Within ωB97X-D3(BJ), gaseous Sb(OH)3 (name: trihydroxoantimony) is found to have a zero point energy (ZPE) of 1.086 eV, a lowest harmonic frequency of 126 1/cm and a harmonic wavenumber of the highest-frequency mode of 3892 1/cm.
Within ωB97X-D3(BJ), gaseous GaBr3(NCMe) (name: (acetonitrile)tribromogallium) is found to have a zero point energy (ZPE) of 1.369 eV.
gaseous InMe3⁺ (doublet, cation of: trimethylindium (TMIn)) was studied in ωB97X-D3(BJ), where its zero point energy (ZPE) equals 2.857 eV.
gaseous HBr⁺ (doublet, cation of: hydrogen bromide) was studied in ωB97X-D3(BJ), where its zero point energy (ZPE) equals 0.155 eV and its harmonic frequency equals 2499 1/cm.
gaseous toluene was studied in ωB97X-D3(BJ), where its zero point energy (ZPE) equals 3.515 eV.
Within ωB97X-D3(BJ), gaseous MoO2(NMe2)⁻ (singlet, anion of: (dimethylamido)dioxomolybdenum) is found to have a zero point energy (ZPE) of 2.380 eV.
Within ωB97X-D3(BJ), gaseous Ta(NtBu)(NEt2)3⁺ (doublet, cation of: (tert-butylimido)tris(diethylamido)tantalum (TBTDET)) is found to have a zero point energy (ZPE) of 14.911 eV.
gaseous Li(allyl)⁺ (doublet, cation of: (allyl)lithium) was studied in ωB97X-D3(BJ), where its zero point energy (ZPE) equals 1.868 eV.
gaseous V(OMe)4⁺ (singlet, cation of: tetramethoxovanadium) was studied in ωB97X-D3(BJ), where its zero point energy (ZPE) equals 4.618 eV.
Within ωB97X-D3(BJ), gaseous SiCl3(OtBu)⁻ (doublet, anion of: (tert-butoxy)trichlorosilane) is found to have a zero point energy (ZPE) of 3.563 eV.
gaseous CH3CO⁺ (singlet, cation of: acetyl radical) was studied in ωB97X-D3(BJ), where its zero point energy (ZPE) equals 1.226 eV, its lowest harmonic frequency equals 424 1/cm and its harmonic wavenumber of the highest-frequency mode equals 3139 1/cm.
gaseous SiClI⁻ (doublet, anion of: chloroiodosilylene) was studied in ωB97X-D3(BJ), where its zero point energy (ZPE) equals 0.050 eV.
Within ωB97X-D3(BJ), gaseous Os(OH)4 (name: tetrahydroxoosmium) (remark: a ground state's spin is unsure) is found to have a zero point energy (ZPE) of 1.478 eV.
gaseous Hf(SH)2⁻ (doublet, anion of: bis(sulfanyl)hafnium) was studied in ωB97X-D3(BJ), where its zero point energy (ZPE) equals 0.428 eV, its lowest harmonic frequency equals 59 1/cm and its harmonic wavenumber of the highest-frequency mode equals 2434 1/cm.
gaseous RuBr2(CO)3⁻ (doublet, anion of: dibromotricarbonylruthenium) was studied in ωB97X-D3(BJ), where its zero point energy (ZPE) equals 0.714 eV.
gaseous ReH2⁻ (quintet, anion of: rhenium dihydride) was studied in ωB97X-D3(BJ), where its zero point energy (ZPE) equals 0.241 eV.
gaseous AlMe2(hfac) (name: (hexafluoroacetylacetonato)dimethylaluminium) was studied in ωB97X-D3(BJ), where its zero point energy (ZPE) equals 3.827 eV.
Within ωB97X-D3(BJ), gaseous GeH2Me2 (name: dimethylgermane) is found to have a zero point energy (ZPE) of 2.434 eV.
Within ωB97X-D3(BJ), gaseous ReO3(NH2)⁺ (doublet, cation of: amidotrioxorhenium) is found to have a zero point energy (ZPE) of 0.927 eV, a lowest harmonic frequency of 68 1/cm and a harmonic wavenumber of the highest-frequency mode of 3512 1/cm.
gaseous Se(NEtMe)(OH)⁺ (doublet, cation of: (ethylmethylamido)(hydroxo)selenium) was studied in ωB97X-D3(BJ) (remark: the ion is at best metastable), where its zero point energy (ZPE) equals 3.418 eV.
gaseous CoClBr⁺ (quintet, cation of: bromochlorocobalt) was studied in ωB97X-D3(BJ), where its zero point energy (ZPE) equals 0.051 eV.
Within ωB97X-D3(BJ), gaseous Co(NMe2)2 (name: bis(dimethylamido)cobalt) is found to have a zero point energy (ZPE) of 4.444 eV.
gaseous ZrCl3(OSiMe3)⁺ (doublet, cation of: trichloro(trimethylsiloxo)zirconium) was studied in ωB97X-D3(BJ), where its zero point energy (ZPE) equals 3.186 eV.
gaseous TaO⁺ (triplet, cation of: tantalum monoxide) was studied in ωB97X-D3(BJ), where its zero point energy (ZPE) equals 0.070 eV and its harmonic frequency equals 1127 1/cm.
gaseous Ga(NMe2)2⁺ (singlet, cation of: bis(dimethylamido)gallium) was studied in ωB97X-D3(BJ), where its zero point energy (ZPE) equals 4.514 eV.
Within ωB97X-D3(BJ), gaseous GeH3(SiH3)⁻ (doublet, anion of: (silyl)germane) (remark: the ion is at best metastable) is found to have a zero point energy (ZPE) of 1.165 eV, a lowest harmonic frequency of 161 1/cm and a harmonic wavenumber of the highest-frequency mode of 2084 1/cm.
gaseous YF3 (name: yttrium trifluoride) was studied in ωB97X-D3(BJ), where its zero point energy (ZPE) equals 0.128 eV.
gaseous NbBr2 (name: niobium dibromide) was studied in ωB97X-D3(BJ), where its zero point energy (ZPE) equals 0.036 eV.
gaseous RuHF⁻ (quartet, anion of: fluorohydridoruthenium) was studied in ωB97X-D3(BJ), where its zero point energy (ZPE) equals 0.168 eV.
Within ωB97X-D3(BJ), gaseous GaMe2(AsH3)⁻ (singlet, anion of: (arsine)dimethylgallium) is found to have a zero point energy (ZPE) of 2.500 eV.
Within ωB97X-D3(BJ), gaseous AlMe2(OiPr)⁺ (doublet, cation of: isopropoxodimethylaluminium (DMAI)) is found to have a zero point energy (ZPE) of 4.594 eV.
gaseous MoCpMe(CO) (name: carbonyl(cyclopentadienyl)(methyl)molybdenum) was studied in ωB97X-D3(BJ) (remark: a ground state's spin is unsure), where its zero point energy (ZPE) equals 3.448 eV.